Calculated properties

formula	space group	system	functional	remark	result	lab value
In₂Al₆As₃Sb₅	R3m	-	HSEsol	-	calculated widest gap near the Fermi level 0.407 eV; calculated gap between filled and empty levels 0.407 eV	-
Ge₂BiSb₃Te₈	Pm	-	r2SCAN+rVV10	-	mean distance from Bi to its 6 nearest neighbours 3.141 Å; mean distance from Sb to its 6 nearest neighbours 3.094 Å	-
bct tin	I4/mmm	(101) face, 7.7 Å thick	DFT (PBEsol)	-	surface energy 0.46 J/m²	Sn (I41/amd): mean surface energy = 0.69 J/m²
SrCaS2O8	P-3m1	Cl substituting for O (1-fold site), 1 in 24	DFT (r2SCAN)	-	substitution energy 3.04 eV	-
La₂Pd₄P₃	I4̄m2	-	DFT (PBEsol)	-	volume 18.3 Å³ per atom	-
MnCo₂Ge	Fm3̄m	Sb(Co), site fraction 1/16	r2SCAN+rVV10	-	density of states within about 0.4 eV of the Fermi level 0.353 states/eV per atom; spin polarisation near the Fermi level 38.14 %; net spin moment of the cell 42.41 μB; largest spin moment on one atom 3.386 μB	-
GaAl₅N₄P₂	P3m1	As(P) (next to 4 Al), site fraction 1/8	DFT (PBEsol)	-	substitution energy 0.80 eV	-
Nb₄MoGe₃	I4/mcm	-	SevenNet-0 (machine-learned potential)	-	shear modulus (Hill average) 43.47 GPa; Young's modulus (Hill average) 120.5 GPa; elastic constant C11 265.1 GPa; elastic constant C12 147.8 GPa; elastic constant C13 135.2 GPa; elastic constant C33 228.8 GPa	-
ScPd14Zn	P4/mmm	neutral Pd vacancy (site 2 of 5), 32-atom cell, from the pure elements	r2SCAN+SOC	doubtful: it includes the strain energy of another functional's geometry	formation energy 1.06 eV	-
RbFeS2	Immm	Mg substituting for Fe, 1 in 8	DFT (r2SCAN)	-	lattice constant a 5.559 Å; lattice constant b 6.874 Å; lattice constant c 11.58 Å; mean distance from the doped site to its 4 nearest neighbours 2.400 Å; change in volume per atom 2.152 %	-
YCuSnS3	Ama2	Co substituting for Cu, 1 in 6	DFT (r2SCAN)	-	lattice constant a 10.28 Å; lattice constant b 12.86 Å; lattice constant c 4.014 Å; mean distance from the doped site to its 4 nearest neighbours 2.368 Å; change in volume per atom 0.189 %	-
MgFeCo₃O₈	R3̄m	-	HSE12s	-	largest spin moment on one atom 4.166 μB	-
enargite-type copper selenophosphate	-	Fe(Cu) (site 2 of 2), site fraction 1/12	SCAN+rVV10	-	net spin moment of the cell 2.999 μB; largest spin moment on one atom 2.950 μB	-
Nb₆RuAu	Pm3̄	Ag(Au), site fraction 1/4	DFT (r2SCAN)	-	lattice constant a 5.179 Å; mean distance from the doped site to its 12 nearest neighbours 2.910 Å; change in volume per atom 0.011 %	-
CaCoGa₄	Pmma	neutral V(Ca), simulation box of 24 atoms	SG4	-	density of states within about 0.4 eV of the Fermi level 0.452 states/eV per atom	-
La₆In₂Al	P31m	neutral Al(In), simulation box of 27 atoms	DFT (r2SCAN)	-	density of states within about 0.4 eV of the Fermi level 1.183 states/eV per atom	-
Zr₂HfTaC₂N₂	C2/m	-	DFT (r2SCAN)	-	density of states within about 0.4 eV of the Fermi level 0.282 states/eV per atom	-
T′-lanthanum cuprate	-	Au(Cu), site fraction 1/5	r2SCAN+SOC	-	density of states within about 0.4 eV of the Fermi level 0.109 states/eV per atom	-
Pd₇In₃	C2/m	(110) face, 7.8 Å thick	hybrid DFT (HSE06)	-	calculated band gap 0.00 eV	-
CaSi2O5	P-1	Fe substituting for Si (site 5 of 5), 1 in 8	DD-RSH-CAM	-	calculated gap between filled and empty levels 3.520 eV; net spin moment of the cell 4 μB; largest spin moment on one atom 4.236 μB	-
MoIr₈	-	thin film exposing the (100) face, ≈8-Å-thick layer, film plane {110} in the underlying cubic frame, outermost Ir exchanged for Pd	DFT (PBEsol)	doubtful	density of states within about 0.2 eV of the Fermi level 1.233 states/eV per atom	-
V4ZnC2S	P-6m2	-	N12	-	density of states within about 0.2 eV of the Fermi level 0.714 states/eV per atom	-
Au₅Ag	Cmmm	(100) face, 12.4 Å thick	hybrid DFT (HSE06)	-	calculated band gap 0.00 eV	-
Co₅Ga₃	Cmmm	neutral V(Ga) (14-fold site), simulation box of 32 atoms	DFT (r2SCAN)	-	mean outward shift of the defect site's first shell of neighbours -0.035 Å; largest shift of a host atom 0.096 Å	-
Cu₃AsTe₄	Fmm2	-	DFT (r2SCAN)	-	density of states within about 0.4 eV of the Fermi level 0.386 states/eV per atom	-
PbZnTe₂	P3m1	ultrathin sheet, 1L	GW (G0W0 from r2SCAN)	-	calculated band gap 2.51 eV	-
Pb₅SnS₆	P2/m	(110) face, 3.6 Å thick	DFT-LDA	-	electron affinity 3.85 eV	-
W₅Ag₂	C2/m	-	DFT (PBEsol)	-	lowest optical phonon at the zone centre (negative if imaginary) 51.69 cm⁻¹	-
Hf2Zr3C2N3	Cm	neutral N vacancy (site 2 of 3), 30-atom cell, from the pure elements	hybrid DFT (HSE06)	doubtful: it includes the strain energy of another functional's geometry	formation energy 3.41 eV	-
In₂Al₃P₅	R3m	(112̄0) face, 4.0 Å thick	hybrid DFT (HSE06)	-	electron affinity 3.46 eV	-
Ru₂GeSi	Fm3̄m	Fe(Ru), site fraction 1/16	DFT (PBEsol)	-	substitution energy 0.54 eV	-
YPd₂Sb	P6₃/mmc	-	DFT (PBEsol)	-	bulk modulus 121 GPa	-